Computed values

According to HSE06, ordered Si0.5Ge0.5 (P2_1/m, no. 11) (ε_biax = -1% in the (001) plane) (remark: doubtful: the step to a band edge, which was taken from another method's bands, may not hold here) has a theoretical direct gap E_g,dir of 1.034 eV.
As measured, unstrained CoGa2O4 (spinel, Fd-3m) has an optical gap of 3.55 eV (single crystal, pseudo-direct, optical absorption). According to TASK, CoGa2O4 (Fd-3m) (+2% uniaxial strain along [110]) (remark: doubtful: the result may have an error that comes from the set-up or the analysis) has a theoretical band gap of 1.59 eV.
According to LDA (VWN), Ru5W2Ta3 (P2/m, no. 10) (pressure: 4 GPa) has a near-Fermi-level density of states (DOS, window half-width ≈ 0.2 eV) of 0.628 states/eV per atom.
At the B3LYP level, ordered In0.5Ga0.25Al0.25As (P-42m, no. 111) shows a theoretical band gap of 1.17 eV.
At the GW (G0W0@PBE) level, SnZrS4 (P-3m1, no. 164) shows a theoretical band gap of 1.59 eV.
At the MACE-MPA-0 (machine-learned potential) level, NbPb2ScO6 (Amm2, no. 38) (ε_biax = -4.5% in the (100) plane) shows a strain energy per atom of 33.76 meV atom⁻¹ and an average in-plane stress (tensile positive) of -9.594 GPa.
According to PET-OMat-S (machine-learned potential), Al2Mn3Nb3 (R3m, no. 160) has a bulk modulus K of 133 GPa.
According to PET-OMat-S (machine-learned potential), AlInNSb (R3m, no. 160) has a volume per atom of 22.2 Å³ per atom.